Simulation summary

crystal & space group & method & result \\
\hline
monoclinic K2Mg3Cl8 & C2/m & r²SCAN+rVV10 & centroid of the K-projected phonon DOS 119 cm^-1; centroid of the Mg-projected phonon DOS 239 cm^-1; centroid of the Cl-projected phonon DOS 164 cm^-1 \\
YFeW2O8 & P-1 & r²SCAN+U & centroid of the Y-projected phonon DOS 187 cm^-1; centroid of the Fe-projected phonon DOS 169 cm^-1; centroid of the W-projected phonon DOS 187 cm^-1; centroid of the O-projected phonon DOS 456 cm^-1 \\
monoclinic MoAl4 & Cm & DFT-r2SCAN & centroid of the Mo-projected phonon DOS 204 cm^-1; centroid of the Al-projected phonon DOS 264 cm^-1 \\
monoclinic MnP2O7 & P21 & r²SCAN+U & centroid of the Mn-projected phonon DOS 348 cm^-1; centroid of the P-projected phonon DOS 632 cm^-1; centroid of the O-projected phonon DOS 535 cm^-1 \\
triclinic AgCu2SiF8 & P-1 & DFT-r2SCAN & first moment of the normalized phonon density of states 293 cm^-1; Debye temperature θD from the average phonon frequency 561 K; maximum phonon gap width Δω_max 156 cm^-1; phonon zero-point energy EZP 54.4 meV atom⁻¹; specific heat capacity at constant volume cV (T = 298 K) 0.589 kJ/(kg K) \\
rock-salt HoBi & - & r²SCAN+rVV10 & centroid of the Ho-projected phonon DOS 94 cm^-1; centroid of the Bi-projected phonon DOS 90 cm^-1 \\
MgIn2VO6 & P1 & r²SCAN+U & centroid of the Mg-projected phonon DOS 320 cm^-1; centroid of the In-projected phonon DOS 168 cm^-1; centroid of the V-projected phonon DOS 315 cm^-1; centroid of the O-projected phonon DOS 437 cm^-1 \\
trigonal Cd(OH)2 & P-3m1 & r²SCAN+rVV10 & centroid of the Cd-projected phonon DOS 123 cm^-1; centroid of the O-projected phonon DOS 376 cm^-1; centroid of the H-projected phonon DOS 1599 cm^-1 \\
hexagonal Ca3SiO5 & P63mc & DFT-r2SCAN & centroid of the Ca-projected phonon DOS 232 cm^-1; centroid of the Si-projected phonon DOS 580 cm^-1; centroid of the O-projected phonon DOS 437 cm^-1 \\
rhombohedral ZrP2Se6 & R3 & r²SCAN+rVV10 & centroid of the Zr-projected phonon DOS 165 cm^-1; centroid of the P-projected phonon DOS 377 cm^-1; centroid of the Se-projected phonon DOS 137 cm^-1 \\
orthorhombic La2MgS4 & Pnma & r²SCAN+rVV10 & centroid of the La-projected phonon DOS 106 cm^-1; centroid of the Mg-projected phonon DOS 257 cm^-1; centroid of the S-projected phonon DOS 211 cm^-1 \\
triclinic Lu2Cu(SO4)2(TeO3)2 & P-1 & DFT-r2SCAN & centroid of the Lu-projected phonon DOS 128 cm^-1; centroid of the Cu-projected phonon DOS 208 cm^-1; centroid of the Te-projected phonon DOS 183 cm^-1; centroid of the S-projected phonon DOS 690 cm^-1; centroid of the O-projected phonon DOS 479 cm^-1 \\
trigonal FeGaRuO6 & P-31c & r²SCAN+U & centroid of the Fe-projected phonon DOS 195 cm^-1; centroid of the Ga-projected phonon DOS 212 cm^-1; centroid of the Ru-projected phonon DOS 261 cm^-1; centroid of the O-projected phonon DOS 443 cm^-1 \\
cubic Mn3SnC & Pm-3m & DFT-r2SCAN & centroid of the Mn-projected phonon DOS 187 cm^-1; centroid of the Sn-projected phonon DOS 119 cm^-1; centroid of the C-projected phonon DOS 524 cm^-1 \\
CaFeOSe & Cmc21 & DFT-r2SCAN & centroid of the Ca-projected phonon DOS 189 cm^-1; centroid of the Fe-projected phonon DOS 183 cm^-1; centroid of the O-projected phonon DOS 410 cm^-1; centroid of the Se-projected phonon DOS 132 cm^-1 \\
monoclinic CrTeS4 & P2/m & r²SCAN+rVV10 & centroid of the Cr-projected phonon DOS 235 cm^-1; centroid of the Te-projected phonon DOS 133 cm^-1; centroid of the S-projected phonon DOS 237 cm^-1 \\
tetragonal Cs2NaMnF6 & I4/mmm & r²SCAN+U & centroid of the Cs-projected phonon DOS 78 cm^-1; centroid of the Na-projected phonon DOS 160 cm^-1; centroid of the Mn-projected phonon DOS 295 cm^-1; centroid of the F-projected phonon DOS 248 cm^-1 \\
hexagonal Sr3(BO3)P & P63/mmc & DFT-r2SCAN & centroid of the Sr-projected phonon DOS 128 cm^-1; centroid of the B-projected phonon DOS 897 cm^-1; centroid of the P-projected phonon DOS 184 cm^-1; centroid of the O-projected phonon DOS 460 cm^-1 \\
MgAl2O4 & P3m1 & DFT-r2SCAN & centroid of the Mg-projected phonon DOS 381 cm^-1; centroid of the Al-projected phonon DOS 431 cm^-1; centroid of the O-projected phonon DOS 518 cm^-1 \\
monoclinic La4N2Te2Se & C2/m & r²SCAN+rVV10 & centroid of the La-projected phonon DOS 120 cm^-1; centroid of the N-projected phonon DOS 403 cm^-1; centroid of the Te-projected phonon DOS 86 cm^-1; centroid of the Se-projected phonon DOS 138 cm^-1 \\
orthorhombic Bi2Ga2Al2O9 & Pbam & DFT-r2SCAN & centroid of the Bi-projected phonon DOS 113 cm^-1; centroid of the Ga-projected phonon DOS 241 cm^-1; centroid of the Al-projected phonon DOS 466 cm^-1; centroid of the O-projected phonon DOS 458 cm^-1 \\
rhombohedral Zr3O & R32 & DFT-r2SCAN & centroid of the Zr-projected phonon DOS 169 cm^-1; centroid of the O-projected phonon DOS 409 cm^-1 \\
orthorhombic Ti3Sn & - & DFT-r2SCAN & centroid of the Ti-projected phonon DOS 193 cm^-1; centroid of the Sn-projected phonon DOS 139 cm^-1 \\
orthorhombic NaBaAlS3 & Pnma & DFT-r2SCAN & centroid of the Na-projected phonon DOS 133 cm^-1; centroid of the Ba-projected phonon DOS 85 cm^-1; centroid of the Al-projected phonon DOS 338 cm^-1; centroid of the S-projected phonon DOS 219 cm^-1 \\
rhombohedral Cu2NiMn3O8 & R-3m & r²SCAN+U & first moment of the normalized phonon density of states 353 cm^-1; Debye temperature θD from the average phonon frequency 677 K; maximum phonon gap width Δω_max 0 cm^-1; phonon zero-point energy EZP 65.7 meV atom⁻¹; specific heat capacity at constant volume cV (T = 298 K) 0.564 kJ/(kg K) \\
FrAs4O6Cl & P6/mmm & r²SCAN+rVV10 & centroid of the Fr-projected phonon DOS 48 cm^-1; centroid of the As-projected phonon DOS 226 cm^-1; centroid of the O-projected phonon DOS 450 cm^-1; centroid of the Cl-projected phonon DOS 77 cm^-1 \\
Tl5Se2I & I4/mcm & r²SCAN+rVV10 & centroid of the Tl-projected phonon DOS 46 cm^-1; centroid of the Se-projected phonon DOS 91 cm^-1; centroid of the I-projected phonon DOS 63 cm^-1 \\
cubic Ca2AuBi & Fm-3m & r²SCAN+rVV10 & first moment of the normalized phonon density of states 101 cm^-1; Debye temperature θD from the average phonon frequency 193 K; maximum phonon gap width Δω_max 28 cm^-1; phonon zero-point energy EZP 18.7 meV atom⁻¹; specific heat capacity at constant volume cV (T = 298 K) 0.200 kJ/(kg K) \\
monoclinic TbTaO4 & P2/c & DFT-r2SCAN & centroid of the Tb-projected phonon DOS 142 cm^-1; centroid of the Ta-projected phonon DOS 187 cm^-1; centroid of the O-projected phonon DOS 460 cm^-1 \\
hexagonal Ru2B3 & P63/mmc & DFT-r2SCAN & centroid of the Ru-projected phonon DOS 249 cm^-1; centroid of the B-projected phonon DOS 593 cm^-1 \\
rhombohedral Bi10Te3 & R-3m & r²SCAN+rVV10 & centroid of the Bi-projected phonon DOS 72 cm^-1; centroid of the Te-projected phonon DOS 87 cm^-1 \\
orthorhombic InAlSe3 & Cmc21 & r²SCAN+rVV10 & centroid of the In-projected phonon DOS 111 cm^-1; centroid of the Al-projected phonon DOS 305 cm^-1; centroid of the Se-projected phonon DOS 143 cm^-1 \\